Within PBEsol+DMFT, Mn2Rh3P (#164) is found to have a largest local d moment surviving at long times in the paramagnet of 3.833 μB and a largest instantaneous d-shell moment m_inst of 3.946 μB. BiCrCl6 (#5) (at the lattice parameters of BiCrBr6) was studied in PBEsol+DMFT, where its largest local d moment surviving at long times in the paramagnet equals 3.052 μB and its largest instantaneous d-shell moment m_inst equals 3.209 μB. Within PBEsol+DMFT, orthorhombic molybdenum monoboride (-1.6% [010] uniaxial strain) is found to have a largest local d moment surviving at long times in the paramagnet of 0.072 μB, a largest instantaneous d-shell moment m_inst of 1.716 μB and a quasiparticle mass enhancement factor m*/m_b of 1.086. Mn3Cu (#59) (-1.5% [001] uniaxial strain) was studied in PBEsol+DMFT, where its largest local d moment surviving at long times in the paramagnet equals 1.000 μB, its largest instantaneous d-shell moment m_inst equals 2.302 μB and its quasiparticle mass enhancement factor m*/m_b equals 2.087. Within PBEsol+DMFT, MgCo2BiO6 (#146) (-1% biaxial strain parallel to (0001)) is found to have a largest local d moment surviving at long times in the paramagnet of 0.482 μB, a largest instantaneous d-shell moment m_inst of 1.381 μB and a quasiparticle mass enhancement factor m*/m_b of 1.430. MgLa2MnO6 (R-3) was studied in PBEsol+DMFT, where its largest local d moment surviving at long times in the paramagnet equals 2.913 μB and its largest instantaneous d-shell moment m_inst equals 3.120 μB. Within PBEsol+DMFT, CoInGe (#129) is found to have a largest local d moment surviving at long times in the paramagnet of 0.350 μB, a largest instantaneous d-shell moment m_inst of 1.389 μB and a quasiparticle mass enhancement factor m*/m_b of 1.628. Within PBEsol+DMFT, Fe3Ni (#65) is found to have a largest local d moment surviving at long times in the paramagnet of 2.048 μB and a largest instantaneous d-shell moment m_inst of 2.486 μB. Within PBEsol+DMFT, V6SnSi (Pm-3) is found to have a largest local d moment surviving at long times in the paramagnet of 0.336 μB, a largest instantaneous d-shell moment m_inst of 1.906 μB and a quasiparticle mass enhancement factor m*/m_b of 1.343. Within PBEsol+DMFT, GdRhGa (#189) is found to have a largest local d moment surviving at long times in the paramagnet of 0.048 μB, a largest instantaneous d-shell moment m_inst of 1.181 μB and a quasiparticle mass enhancement factor m*/m_b of 1.029. Within PBEsol+DMFT, WV2O6 (#136) is found to have a largest local d moment surviving at long times in the paramagnet of 1.909 μB and a largest instantaneous d-shell moment m_inst of 2.153 μB. Within PBEsol+DMFT, TiVSTe3 (#156) (at the lattice parameters of TiTaSTe3) is found to have a largest local d moment surviving at long times in the paramagnet of 1.599 μB, a largest instantaneous d-shell moment m_inst of 2.296 μB and a quasiparticle mass enhancement factor m*/m_b of 2.669. Mn2FePtNi2 (#99) was studied in PBEsol+DMFT, where its largest local d moment surviving at long times in the paramagnet equals 3.606 μB and its largest instantaneous d-shell moment m_inst equals 3.754 μB. Ni2Se3S (Cm) was studied in PBEsol+DMFT, where its largest local d moment surviving at long times in the paramagnet equals 0.079 μB, its largest instantaneous d-shell moment m_inst equals 1.095 μB and its quasiparticle mass enhancement factor m*/m_b equals 1.150. MnFe4Co15 (#123) was studied in PBEsol+DMFT, where its largest local d moment surviving at long times in the paramagnet equals 2.954 μB and its largest instantaneous d-shell moment m_inst equals 3.305 μB. CoPdSe3 (#161) was studied in PBEsol+DMFT, where its largest local d moment surviving at long times in the paramagnet equals 0.300 μB, its largest instantaneous d-shell moment m_inst equals 1.445 μB and its quasiparticle mass enhancement factor m*/m_b equals 1.312. Within PBEsol+DMFT, Hf3FeIr2 (#123) is found to have a largest local d moment surviving at long times in the paramagnet of 0.949 μB, a largest instantaneous d-shell moment m_inst of 1.848 μB and a quasiparticle mass enhancement factor m*/m_b of 1.858. CoPt2Cu3 (#47) (+1.5% biaxial strain parallel to (001)) was studied in PBEsol+DMFT, where its largest local d moment surviving at long times in the paramagnet equals 1.435 μB, its largest instantaneous d-shell moment m_inst equals 1.833 μB and its quasiparticle mass enhancement factor m*/m_b equals 2.569. Co2Pd2Ni3 (#8) (strained +4.5% in shear between [010] and [100]) was studied in PBEsol+DMFT, where its largest local d moment surviving at long times in the paramagnet equals 1.589 μB and its largest instantaneous d-shell moment m_inst equals 1.872 μB. Within PBEsol+DMFT, TiAu2Ag6 (#12) is found to have a largest local d moment surviving at long times in the paramagnet of 0.427 μB, a largest instantaneous d-shell moment m_inst of 1.725 μB and a quasiparticle mass enhancement factor m*/m_b of 1.234. Within PBEsol+DMFT, LaCuN3 (#166) is found to have a largest local d moment surviving at long times in the paramagnet of 0.014 μB, a largest instantaneous d-shell moment m_inst of 0.665 μB and a quasiparticle mass enhancement factor m*/m_b of 1.002. LaFe2Si (#194) was studied in PBEsol+DMFT, where its largest local d moment surviving at long times in the paramagnet equals 1.089 μB, its largest instantaneous d-shell moment m_inst equals 1.996 μB and its quasiparticle mass enhancement factor m*/m_b equals 2.708. Co7Pd (P-6m2) (+0.5% biaxial strain in the (10-10) plane) was studied in PBEsol+DMFT, where its largest local d moment surviving at long times in the paramagnet equals 0.909 μB, its largest instantaneous d-shell moment m_inst equals 1.660 μB and its quasiparticle mass enhancement factor m*/m_b equals 2.376. Ta2Ir3Co3 (Pm) (on the lattice of Mo2Ir3Co3) was studied in PBEsol+DMFT, where its largest local d moment surviving at long times in the paramagnet equals 0.285 μB, its largest instantaneous d-shell moment m_inst equals 1.481 μB and its quasiparticle mass enhancement factor m*/m_b equals 1.345.